First-principles data

Calculations on atomic Si on the Cu(110) surface (1.8 Si atoms/nm², most stable site) with BEEF-vdW on rescaled rev-vdW-DF2 geometries (remark: the same calculation in rev-vdW-DF2 missed its lab check on pure metals) yield an adsorption energy (Si taken from solid Si, negative if exothermic) of -0.06 eV.
With HSE06-D3(BJ) on r2SCAN+rVV10 geometries, we obtain for one Xe atom on free-standing monolayer h-BN with a 16-atom hole (four rings, fused as in pyrene) whose 10 rim atoms each carry one H (side-asymmetric relaxed defect, upper side defined by convention) (remark: r2SCAN+rVV10 missed its lab check on the few such cases measured) an adsorption energy (in its physisorption well on the upper side, negative if bound) of -0.212 eV.
Calculations on one H2O molecule on free-standing graphene with a trivacancy with RPBE-D3(0) on r2SCAN+rVV10 geometries (remark: r2SCAN+rVV10 missed its lab check on the few such cases measured; the molecule can also react with the sheet) yield an adsorption energy (in its physisorption well, negative if bound) of -0.159 eV.
With r2SCAN+rVV10 on rescaled rev-vdW-DF2 geometries, we obtain for an adatom of sulfur on the NiSi(010) surface terminated by a mixed nickel–silicon layer (cell axes with b < a < c, 1.7 S/nm², most stable site) (remark: the same calculation in rev-vdW-DF2 missed its lab check on pure metals) an adsorption energy (S taken from gaseous H2S minus H2, negative if exothermic) of -2.02 eV.